Simulation summary

formula & symmetry & theory & result \\
\hline
CaCuP$_{2}$O$_{7}$ & P$\bar{1}$, No. 2 & DFT-r2SCAN & effective mass of holes at 13° to the b-axis 21 m0; effective mass of holes at 10° to the bc-plane normal 47 m0 \\
C$_{10}$H$_{10}$Ag$_{3}$N$_{3}$O$_{12}$S$_{2}$ & Pc, No. 7 & r2SCAN+rVV10 & m$_{h}$* (∥ b) 3.8 m0; hole effective mass m$_{h}$* at 16° to the [101] axis 7.0 m0; hole effective mass m$_{h}$* at 8° to the [10$\bar{1}$] axis 24 m0 \\
PaO$_{2}$I & Cmcm, No. 63 & r2SCAN+rVV10 & hole effective mass along a 0.50 m0; m*$_{h}$,∥c 9.8 m0; m$_{h}$* (∥ b) 23 m0 \\
AgIn(HPO$_{4}$)$_{2}$ & P2$_{1}$/c, No. 14 & DFT-r2SCAN & effective mass of holes at 5° to the c-axis 38 m0 \\
CdTi(SO4)3 & R3c & DFT-r2SCAN & ab-plane hole mass 23 m0; m*$_{h}$,∥c 6.6 m0 \\
C$_{12}$H$_{12}$Br$_{4}$N$_{2}$O$_{4}$ & C2/c, No. 15 & r2SCAN+rVV10 & m$_{h}$* (∥ b) 1.2 m0; m*$_{h}$,∥c 2.2 m0 \\
LiYMgCl$_{6}$ & P$\bar{3}$1c, No. 163 & DFT-r2SCAN & ab-plane hole mass 8.3 m0; m*$_{h}$,∥c 0.86 m0 \\
Cs$_{2}$(H$_{3}$PO$_{4}$)(SeO$_{4}$) & P2$_{1}$/c, No. 14 & DFT-r2SCAN & [10$\bar{1}$] hole mass 45 m0 \\
C18H24N10O12Zn & P-1 & r2SCAN+rVV10 & effective mass of holes at 2° to the b-axis 12 m0; hole effective mass m$_{h}$* at 24° to the [1$\bar{1}$1] axis 44 m0 \\
PbPtCl$_{6}$ & R$\bar{3}$m, No. 166 & r2SCAN+rVV10 & ab-plane hole mass 15 m0; m*$_{h}$,∥c 1.2 m0 \\
RbLiCl2 & Cmcm & r2SCAN+rVV10 & m*$_{h}$,∥c 0.62 m0; hole effective mass along a 41 m0 \\
Y2Ag3ScTe6 & C2/m & r2SCAN+rVV10 & m$_{h}$* (∥ b) 0.18 m0; hole effective mass m$_{h}$* at 20° from the (001) normal 0.29 m0; hole effective mass m$_{h}$* at 2° to the [10$\bar{1}$] axis 1.1 m0 \\
MgMn$_{3}$TiO$_{8}$ & Cm, No. 8 & r2SCAN+U & m$_{h}$* (∥ b) 3.4 m0; hole effective mass m$_{h}$* at 27° to the [101] axis 8.9 m0 \\
Na2LiY3Se6 & C2/m & r2SCAN+rVV10 & hole band mass in a direction inclined at 6° to [100] 0.90 m0; m$_{h}$* (∥ b) 0.92 m0; hole effective mass m$_{h}$* at 6° from the (001) normal 1.0 m0 \\
BaPtBr$_{4}$ & I$\bar{4}$m2, No. 119 & r2SCAN+rVV10 & ab-plane hole mass 8.4 m0; m*$_{h}$,∥c 1.8 m0 \\
RbB$_{3}$O$_{5}$ & P2$_{1}$2$_{1}$2$_{1}$, No. 19 & DFT-r2SCAN & hole effective mass along a 8.7 m0; m*$_{h}$,∥c 14 m0; m$_{h}$* (∥ b) 23 m0 \\
CsHF$_{3}$ & P2$_{1}$/c, No. 14 & DFT-r2SCAN & m$_{h}$* (∥ b) 3.8 m0; hole effective mass m$_{h}$* at 29° to the [101] axis 37 m0 \\
CrOF & Pmmn, No. 59 & r2SCAN+U+rVV10 & m$_{h}$* (∥ b) 0.64 m0; hole effective mass along a 2.9 m0 \\
KTlZrS3 & P21/m & r2SCAN+rVV10 & hole band mass in a direction inclined at 4° to [100] 0.26 m0; m$_{h}$* (∥ b) 2.3 m0; hole effective mass m$_{h}$* at 4° from the (001) normal 5.3 m0 \\
CaLaCrTaO$_{6}$ & Pc, No. 7 & r2SCAN+U & effective mass of holes at 25° to the bc-plane normal 6.3 m0; m$_{h}$* (∥ b) 41 m0; hole effective mass m$_{h}$* at 5° to the [10$\bar{1}$] axis 46 m0 \\
RbLiFeSe2 & I-4m2 & DFT-r2SCAN & ab-plane hole mass 6.4 m0; m*$_{h}$,∥c 39 m0 \\
orthorhombic Sr$_{2}$Ge & Pnma, No. 62 & DFT-r2SCAN & m$_{h}$* (∥ b) 0.37 m0; hole effective mass along a 0.54 m0; m*$_{h}$,∥c 2.5 m0 \\
TbHoO2(CN2) & P3m1 & DFT-r2SCAN & ab-plane hole mass 2.8 m0; m*$_{h}$,∥c 3.3 m0 \\
Y$_{2}$HfO$_{5}$ & Pnma, No. 62 & DFT-r2SCAN & m*$_{h}$,∥c 2.4 m0; hole effective mass along a 2.7 m0; m$_{h}$* (∥ b) 3.6 m0 \\